Simulation summary

crystal; symmetry; functional; single-crystal elastic constant C44 [GPa]; VRH Poisson's ratio; polycrystalline longitudinal sound velocity [km s⁻¹]; transverse wave speed c_T in a polycrystalline solid [km s⁻¹]; Debye temperature from elastic wave velocities [K]
InLa6Ge2; No. 189; PET-OMat-S (machine-learned potential); 20.98; 0.335; 3.146; 1.566; 166.8